Calculated properties

- (11-20)-oriented trigonal ordered Ga<sub>0.5</sub>Al<sub>0.5</sub>P surface (P3m1, trigonal), 5.8 Å thick layer: PBE+D3(BJ) (remark: doubtful: it includes the strain energy of another functional's geometry) specific surface energy 1.1 J m-2
- WRuO4 (Cmmm): GGA-PBEsol (remark: without LO-TO splitting) highest-frequency Γ mode without LO–TO splitting 775 cm-1
- tetragonal PbMgO<sub>2</sub> (P4mm, tetragonal), 2D slab, 1-layer-thick film: r2SCAN+rVV10 calculated E<sub>g</sub>^dir 3.600 eV
- TiGeSi (Fdd2), (010) surface, 4.3 Å film: GGA-PBEsol electronic DOS in a window of about ±0.2 eV centered on the Fermi energy 0.771 states/eV per atom
- rhombohedral TiHfNiFeO<sub>6</sub> (R3, rhombohedral): CHGNet 0.3.0 (machine-learned potential) polycrystalline shear modulus in the Voigt-Reuss-Hill approximation 40.85 GPa, E<sub>Hill</sub> 110.8 GPa, c<sub>11</sub> 215.6 GPa, c<sub>12</sub> 128.5 GPa, c<sub>13</sub> 88.16 GPa, c<sub>33</sub> 154.6 GPa
- HfTiSi2 (Pmc21), V substituting for Ti, 1 in 8: GGA-PBE a-axis lattice constant 3.713 Å, b lattice parameter 5.136 Å, cell length c 6.732 Å, average distance from the dopant site to its 7 nearest neighbors 2.666 Å, relative change in volume per atom -0.626 %
- hexagonal WNbSe<sub>2</sub>Te<sub>2</sub> (P-6m2, hexagonal), Sb-on-Te substitution, 25% Sb-doped: PBE+D3(BJ) electronic DOS in a window of about ±0.4 eV centered on the Fermi energy 0.400 states/eV per atom
- WMoSi4 (C2/m), (110) surface, 6.0 Å film: GGA-PBE electronic DOS in a window of about ±0.2 eV centered on the Fermi energy 0.633 states/eV per atom